gas-phase ion-pair formation e⁻ + InHMe2 → InHMe⁺ + CH3⁻ + e⁻ by CCSD(T)//ωB97X-D3(BJ) (remark: not checked against measurements) → thermochemical threshold energy at 0 K 8.92 eV
gaseous RuClBr3, name: tribromochlororuthenium by ωB97M-V//ωB97X-D3(BJ) → change in the cation's energy on relaxing from the neutral's geometry -0.05 eV
OH- and NH-terminated β-Si3N4(0001) (6.0 OH/nm², 6.0 NH/nm²), reaction O-H* + MoO2Cl2 → O-MoO2Cl* + HCl at a full inhibitor layer of (dimethylamino)trimethylsilane (bound by SiMe3(NMe2) + H* → SiC3H9* + C2H7N; 2.0 per nm²), less one molecule per cell,, 1.50 nm² supercell, gas pressure 10 Pa by transition-state theory on optB88-vdW//r2SCAN+rVV10 (remark: not checked against measurements; the slab has a lower form; with estimated vibrations) → Arrhenius activation energy of the reaction from the adsorbed state (400 °C) 0.71 eV, log10 of the rate constant of the reaction from the adsorbed state in s⁻¹ (400 °C) 7.9, log10 of the reverse rate constant in s⁻¹ (400 °C) 10.2, Arrhenius activation energy of desorption of the gaseous product (400 °C) 0.24 eV, log10 of the rate constant of desorption of the gaseous product in s⁻¹ (400 °C) 13.0, log10 of the reaction probability per collision (400 °C) -3.3
aqueous half-reaction [MnF3(H2O)3] + e⁻ ⇌ [MnF3(H2O)3]⁻ by PBE0-D3(BJ)/SMD//B3LYP-D4 with no outer waters and a literature proton hydration energy (remark: the same calculation in ωB97M-V/SMD missed its lab check; the method's mean absolute error on like measurements is 0.38 V) → standard reduction potential vs SHE 0.08 V
[La(HO2)(H2O)7]²⁺ in aqueous solution, distorted capped square antiprismatic, singlet, ligand bound by 1 O and 1 OH, protonated at coordinated O; ligand, in any protonation state: peroxide by ωB97M-V/SMD//B3LYP-D4 with no outer waters → Wiberg bond order from La to the ligand's O 0.45, Wiberg bond order from La to the ligand's OH 0.21, lowest Wiberg bond order from La to water 0.23, highest Wiberg bond order from La to water 0.25
amorphous oxide with a metal composition of In:Ga:Zn = 1:1:4, Zn atom (bonded to 4 O; 2.73 Å from the defect) at interstitial H (charge +1; as a hydroxyl; nearest metals Zn at 2.5 Å, Zn at 2.5 Å, In at 2.6 Å, Zn at 2.7 Å and In at 2.7 Å) by LAK on r2SCAN geometries (remark: such values missed their lab check; a learned potential made the glass; includes a lasting rearrangement of the glass) → quadrupole coupling C_Q of ⁶⁷Zn -8.3 MHz
amorphous oxide with a metal composition of In:Ga:Zn = 3:1:2, 24 Zn atoms, non-defective cell, melt-quench realization 3 by r2SCAN meta-GGA (remark: not checked against measurements; a learned potential made the glass) → mean initial-state Zn 1s binding-energy shift (of the 18 bonded to 4 O, relative to the mean of all) 0.00 eV, mean initial-state Zn 1s binding-energy shift (of the 5 bonded to 5 O, relative to the mean of all) -0.16 eV
hydroxylated monoclinic ZrO2(-111), with 4.5 bridging OH per nm², etch step *Zr + *OH + HBr(g) → *Zr-Br + H2O(g) (HBr turning OH into H2O), surface unit cell of 1.33 nm² by rev-vdW-DF2//r2SCAN+rVV10 (remark: not checked against measurements) → reaction energy (from the separated reactants to the separated products) -0.66 eV
single Cu adatom at an A step (with a square microfacet) of fcc Co(111) by RPBE → energy at the step's foot relative to the terrace -0.500 eV
tetragonal polymorph of ZrO2 (P42/nmc) with 6.25% of its cation sites taken by Al and 6.25% by Ta, epitaxially strained to the (001) plane of the polar phase at 0% biaxial strain, in its own lowest-energy orientation, single Zr28Al2Ta2O64 SQS by r2SCAN meta-GGA (remark: the same calculation in r2SCAN+rVV10 missed its lab check; the tetragonal cell is distorted, and is tetragonal only on average) → mean static permittivity (at fixed strain) 38.3, static permittivity normal to the film (at fixed strain, with its fourfold axis in the film's plane) 47.9, lowest principal static permittivity (at fixed strain) 18.4, middle principal static permittivity (at fixed strain) 44.4, highest principal static permittivity (at fixed strain) 52.0
thermal ALD of Ir on Ir(111) from Ir(Me-amd)(CO)2, then O3, doses: 10 Pa for 2 s then 100 Pa for 10 s, with 5 s purges, Me-amd: N,N'-dimethylacetamidinate by a mean-field microkinetic model on optB88-vdW//rev-vdW-DF2 (worse than guessing on published processes) (remark: this model missed its lab check; the model has no sink for the precursor's carbon, so any that stays limits growth; saturation is unsure, as dense layers rebuild the surface; unlimited, CVD-like growth from an endless supply of gas, with solid C favoured) → net Ir growth per cycle (300 °C) 64 atoms/nm²
dissociation of aqueous [SnF3(OH)(H2O)2] into H⁺ and [SnF3(OH)2(H2O)]⁻ by PBE0-D3(BJ)/SMD//B3LYP-D4 with no outer waters and a literature proton hydration energy (remark: the same calculation in ωB97M-V/SMD missed its lab check; the method's mean absolute error on like measurements is 4.1 log units) → pKa at 25 °C 1.6